When monoclinic ordered AlAs0.375P0.125Sb0.5 in C2 is calculated with vdW-DF3-opt2 (remark: doubtful: it includes the strain energy of another functional's geometry), the excess enthalpy over a mechanical mixture of I-42d Al2AsSb and I-42d Al2PSb is 1.461 meV per atom.
When monoclinic ordered AlAs0.125P0.375Sb0.5 in C2 is calculated with rSCAN (remark: doubtful: it includes the strain energy of another functional's geometry), the excess enthalpy over a mechanical mixture of I-42d Al2AsSb and I-42d Al2PSb is 1.394 meV per atom.